DFT results

reaction of HCl with GeH$_2$(OH)–SeGeH$_3$ (model compound for GeSe) that cleaves the Ge–Se linkage in aqueous solution, 3 further explicit waters, etchant at 1 mol/L, its parts already together, associative path by B3LYP-D4/C-PCM (remark: this method missed its lab check) => ΔG at 25 °C from the lower to the upper of the two points defining the ωB97M-V barrier 66.8 kJ mol⁻¹
zinc-blende GaAs, O at the As position next to the H interstitial ($\mathrm{O_{As}}$–$\mathrm{H_{i}}$), charge +1, spin 1/2, about Cs symmetry, nucleus: Ga with 1 H at 2.26 Å and 3 As at 2.43 to 2.45 Å, with the most spin by PBEsol on HSE06 geometries (remark: this charge is never the stable one; the isotropic part lacks core polarization) => ⁶⁹Ga isotropic hyperfine coupling 656 MHz, dipolar hyperfine coupling T(⁶⁹Ga) (A∥ = A$_{iso}$ + 2T) 79.5 MHz